homogeneous gas reaction in which Co(CH₂CHCH₂)(CO)₂ oxidatively adds SiH₂Cl₂ to afford CoH(CH₂CHCH₂)(SiHCl₂)(CO)₂ by collision-limit rate theory on r2SCAN-D4//ωB97X-D3(BJ) (remark: the same calculation in ωB97M-V missed its lab check on rates; no saddle was found, and the real rate may be far lower; a species has a lower, rearranged form; may be far slower at low pressure; the bond is only partly broken in the product) → upper bound on log10(k∞/cm³ molecule⁻¹ s⁻¹) at 100 °C -9.6, upper bound on log10(k∞/cm³ molecule⁻¹ s⁻¹) at 200 °C -9.6, upper bound on log10(k∞/cm³ molecule⁻¹ s⁻¹) at 300 °C -10.2, upper bound on log10(k∞/cm³ molecule⁻¹ s⁻¹) at 400 °C -10.8